Computed values

When the reaction O-H* + Si(NCO)4 → O-Si(NCO)3* + HNCO at a full inhibitor layer of (dimethylamino)trimethylsilane (bound by SiMe3(NMe2) + H* → SiC3H9* + C2H7N; 0.7 per nm²) on methylated amorphous SiO2 as a model for SiOCH, with 2.8 Si–CH3 nm⁻² and 1.4 OH nm⁻² (1.45 nm² supercell, gas pressure 10 Pa) is calculated with transition-state theory on r2SCAN+rVV10 (remark: not checked against measurements; one patch of a glass that a learned potential made; the slab may have a lower form; with estimated vibrations), the log10 of the site-normalized net reaction rate in s⁻¹ at 150 °C, with competing channels neglected is -14.9, the log10 of the site-normalized net reaction rate in s⁻¹ at 250 °C, with competing channels neglected is -12.6 and the log10 of the site-normalized net reaction rate in s⁻¹ at 350 °C, with competing channels neglected is -11.0.
We ran transition-state theory on r2SCAN+rVV10 on the reaction C11H26NSi* + H2O → C11H27NOSi + H* at a full inhibitor layer of (dimethylamino)dimethyl(octyl)silane (bound by SiMe2(nOct)(NMe2) → SiC11H26N* + CH3*; 1.3 per nm²) on W(110) (clean surface) (1.48 nm² supercell, gas pressure 10 Pa) (remark: this method missed its lab check on layers' densities and losses; crowded by its periodic images; the adsorbed and transition states count from slightly different forms of the surface; the reference surface relaxed to a lower form) and found that its Arrhenius activation energy for reaction from the adsorbed state (250 °C) is 1.24 eV, its log10 of the frequency factor for reaction of the adsorbed molecule in s⁻¹ at 250 °C is 12.4 and its log10 of the rate constant from the adsorbed state in s⁻¹ at 250 °C is 0.5.
We ran HSE06-D3(BJ)//r2SCAN+rVV10 on the reaction O-H* + Ru(dmbd)(CO)3 → O-Ru(CO)3(dmbd·H)* (Ru(dmbd)(CO)3 = tricarbonyl(2,3-dimethylbutadiene)ruthenium) on 4H-SiC(0001), with one OH on each top Si atom (0.98 nm² cell) (remark: not checked against measurements; on the hexagonally stacked one of this polytype's two terraces) and found that its ΔE_rxn (separated reactants → adsorbed products) is 0.81 eV.
When the reaction C4H9S* → C4H8 + SH* at a full inhibitor layer of butanethiol (bound by BuSH + OH* → C4H9S* + H2O; 5.7 per nm²) on wurtzite CoO(0001) with 5.7 bridging OH per nm² (a model of native cobalt oxide) (surface cell area 1.40 nm²) is calculated with r2SCAN+rVV10 (remark: this method missed its lab check on layers' densities and losses; a structure isn't fully relaxed), the energy change of reaction, with the products still adsorbed is 0.96 eV, the E_rxn, separated final state is 1.23 eV and the ΔE_des (gaseous product) is 0.27 eV.
We ran transition-state theory on optB88-vdW//r2SCAN+rVV10 on the reaction HfCl4 → HfCl3* + Cl* at a full inhibitor layer of dichlorodimethylsilane (bound by SiMe2Cl2 + H* → SiC2H6Cl* + HCl; 3.3 per nm²) on amorphous HfO2 with 6.7 OH per nm² (1.19 nm² cell, gas at 10 Pa) (remark: not checked against measurements; an unconfirmed saddle; one patch of a glass that a learned potential made; with estimated vibrations) and found that its log10 of the rate constant from the adsorbed state in s⁻¹ at 250 °C is -9.6.
When the reaction O-H* + Ru(EtCp)2 → O-Ru(EtCp)* + EtCpH (Ru(EtCp)2 = bis(ethylcyclopentadienyl)ruthenium) at a full inhibitor layer of (dimethylamino)trimethylsilane (bound by SiMe3(NMe2) + H* → SiC3H9* + C2H7N; 2.7 per nm²), less one molecule per cell, on native oxide of molybdenum, modeled as amorphous MoO3 with 4.1 OH per nm² (1.46 nm² supercell, gas pressure 10 Pa) is calculated with transition-state theory on r2SCAN+rVV10 (remark: not checked against measurements; a lower path may exist; from a constrained structure, not a true saddle; one patch of a glass that a learned potential made; with estimated vibrations), the log10 of the site-normalized net reaction rate in s⁻¹ at 150 °C, with competing channels neglected is -17.3, the log10 of the site-normalized net reaction rate in s⁻¹ at 250 °C, with competing channels neglected is -14.2 and the log10 of the site-normalized net reaction rate in s⁻¹ at 350 °C, with competing channels neglected is -12.1.
When a full inhibitor layer of trimethoxy(propyl)silane (bound by Si(nPr)(OMe)3 → SiC6H15O3* + ½ H2) on distorted bare cubic TaN(100) surface (supercell area 1.54 nm², surface density 1.3 molecules per nm²) is calculated with r2SCAN+rVV10 (remark: this method missed its lab check on layers' densities and losses; its electronic state is in doubt), the mean ΔEr per molecule is -2.99 eV.
When the reaction Mo(CO)6 → Mo(CO)5* + CO* at a full inhibitor layer of ethanol (bound by EtOH → C2H5O* + ½ H2; 6.7 per nm²), less one molecule per cell, on bare TiN(100) (1.78 nm² cell, gas at 10 Pa) is calculated with transition-state theory on rev-vdW-DF2//r2SCAN+rVV10 (remark: not checked against measurements; a product has no bond to the surface, and might desorb; the product can fall back, so it assumes a further step that takes 1 s; with estimated vibrations), the log10 of the site-normalized net reaction rate in s⁻¹ at 150 °C, with competing channels neglected is -24.2, the log10 of the site-normalized net reaction rate in s⁻¹ at 250 °C, with competing channels neglected is -22.6 and the log10 of the site-normalized net reaction rate in s⁻¹ at 350 °C, with competing channels neglected is -21.5.
We ran r2SCAN+rVV10 on bis(tert-butylimido)bis(dimethylamido)molybdenum adsorbed on Co(0001) (clean surface) (surface cell area 1.47 nm²) and found that its shortest distance from the molecule's N to the surface's Co is 1.96 angstrom, its shortest distance from the molecule's Mo to the surface's Co is 2.75 angstrom, its largest Mo-N bond stretch on adsorption is 5 % and its sum of the Bader net atomic charges over the adsorbed molecule is -0.30 e.
We ran transition-state theory on HSE06-D3(BJ)//r2SCAN+rVV10 on the reaction MoH(MeCp)(CO)(NO)* + H2 → MoH2(CO)(NO)* + MeCpH on Si(100)-(2×1), with one H on each dimer atom, carrying the product of Mo(MeCp)(CO)2(NO) → Mo(MeCp)(CO)(NO)* + CO (1.18 nm² supercell, gas pressure 10 Pa) (remark: not checked against measurements; a lower path may exist) and found that its Arrhenius activation energy for reaction from the adsorbed state (250 °C) is 1.55 eV, its log10 of the rate constant from the adsorbed state in s⁻¹ at 250 °C is -5.9 and its log10 of the forward rate per site in s⁻¹ at 250 °C, ignoring the reverse reaction is -12.7.
We ran transition-state theory on rev-vdW-DF2//r2SCAN+rVV10 on the reaction C4H12NOSi* + H2 → C4H13NOSi + H* at a full inhibitor layer of bis(dimethylamino)dimethylsilane (bound by SiMe2(NMe2)2 + H* → SiC4H12N* + C2H7N; 1.9 per nm²) on disordered RuO2 layer on Ru(0001), with 3.8 OH per nm² (a model of ruthenium's native oxide) (1.57 nm² cell, gas at 10 Pa) (remark: r2SCAN+rVV10 missed its lab check on layers' densities and losses; its electronic state is in doubt; one patch of a glass that a learned potential made; the loss may only thin the layer; the reference surface relaxed to a lower form; the surface rearranged as it relaxed) and found that its log10 of the site-normalized net reaction rate in s⁻¹ at 150 °C, with competing channels neglected is -0.5, its log10 of the site-normalized net reaction rate in s⁻¹ at 250 °C, with competing channels neglected is 0.7, its log10 of the site-normalized net reaction rate in s⁻¹ at 350 °C, with competing channels neglected is 1.2 and its log10 of the site-normalized net reaction rate in s⁻¹ at 450 °C, with competing channels neglected is 1.6.
When the reaction [C4H9S]* + HfCl4 → Cl* + [C4H9S]HfCl3 at a full inhibitor layer of butanethiol (bound by BuSH + OH* → C4H9S* + H2O; 5.8 per nm²), less one molecule per cell, on hydroxylated h-La2O3(0001) with 10.0 OH nm⁻² (surface cell area 1.20 nm²) is calculated with r2SCAN+rVV10 (remark: not checked against measurements; other bonds change too; the slab has a lower form; the surface has many forms, and lower ones may exist), the reaction energy including product desorption, relative to the separated reactants is 0.37 eV.